DFT results

We ran PBE+D3(BJ) on a two-dimensional (2D) nanosheet of TiSSe (space group P6₃mc) (N = 2 layers) and found that its cleavage energy Ecl is 0.50 J/m².
We ran DFT (LDA) on AlIn2Ga2P5 (space group I-4m2) and found that its CBM effective mass is 0.11 m_e.